Calculated properties

DFT (PBEsol) run on Ba2DySbO6 (space group Fm-3m) finished: maximum site-projected spin moment = 4.819 μB
DFT (LDA) run on (10-10) BaMg2 surface (space group P63/mmc), thickness t = 11.3 Å finished: vacuum work function = 1.32 eV
DFT (r2SCAN) run on MgV2HfO6 (space group R3), Hf-site Ta, sublattice concentration 1/4 finished: total magnetization of the cell = 17 μB, maximum site-projected spin moment = 1.789 μB
DFT (LDA) run on VSn3S6Se2 (space group Cm), neutral vacancy on the Sn sublattice (next to 4 S and 2 Se), periodic cell with 24 atoms finished: calculated largest eigenvalue gap in the neighborhood of the Fermi level = 0.384 eV, calculated E_gap (HOMO-LUMO) = 0.384 eV
hybrid DFT (HSE06) run on LaGaSe2 (space group C2), neutral Se-on-Ga antisite, 32-atom cell, from the pure elements (remark: doubtful: it includes the strain energy of another functional's geometry) finished: formation energy = 1.76 eV
DFT (PBEsol) run on Li2SiO3 (lithium metasilicate) (space group Cmc21), (110)-oriented surface, thickness t = 9.3 Å finished: electron affinity (EA) = 1.46 eV
DFT (LDA) run on Ti6CSb2 (space group P-62m), C-site B, sublattice concentration 1/6 (remark: doubtful: it includes the strain energy of another functional's geometry) finished: energy of substitution = -0.58 eV
PBEsol+DMFT run on YMn2Al2C (space group P4/mmm), neutral vacancy on the Mn sublattice, periodic cell with 24 atoms finished: largest lasting magnetic moment of any d shell in the paramagnetic regime = 1.898 μB, maximum instantaneous local moment of a d shell = 2.540 μB
PET-OMat-S (machine-learned potential) run on Ir5In2Sn5 (space group I4mm), neutral In-on-Ir antisite (9-fold site), 36-atom cell, from the pure elements finished: formation energy = 2.28 eV
SCAN run on LiSr4Nb3O12 (space group Im-3m) finished: calculated energy gap = 2.78 eV
optB88-vdW run on SrMg2Rh2 (space group I4/mmm), neutral H interstitial, periodic cell with 25 atoms finished: density of states within about 0.4 eV of the Fermi energy = 0.422 states/eV per atom
WC run on SrCo2Al9 (space group P6/mmm), Co-site Fe, sublattice concentration 1/4 finished: density of states within about 0.4 eV of the Fermi energy = 0.286 states/eV per atom
DFT (PBEsol) run on Sr3Pd7Al2 (space group C2/m) finished: density of states within about 0.4 eV of the Fermi energy = 0.381 states/eV per atom
MACE-MPA-0+D3(BJ) (machine-learned potential) run on BiIO4 (space group Pca21), H substituting for O (site 2 of 4), 1 in 16 finished: energy of substitution = 2.50 eV
DFT (PBEsol) run on Mg3MnN3 (space group Cmcm), N-site P (6-fold site), sublattice concentration 1/12 (remark: doubtful: it relaxed to a cell whose proportions differ from the given one's by over 8%) finished: total magnetization of the cell = 0.000 μB, maximum site-projected spin moment = 1.527 μB
PBEsol+DMFT run on hcp cobalt (space group P63/mmc), Ge substitutional, x_Ge = 6.25% finished: largest lasting magnetic moment of any d shell in the paramagnetic regime = 0.660 μB, maximum instantaneous local moment of a d shell = 1.589 μB